Calculated properties

* La2YAl3O9 [Cmmm], +1.6% (001) biaxial strain: GGA-PBEsol longest distance from Al to its first shell of neighbours 1.917 Å, strain normal to the (001) plane -1.067 %
* Ga3AlN2As2 [Cmm2], -2% (001) biaxial strain: PBE+D3 density of states within about 0.2 eV of the Fermi level 0.160 states/eV per atom, energy relative to the unstrained cell 7.207 meV/atom, mean in-plane stress, positive in tension -3.050 GPa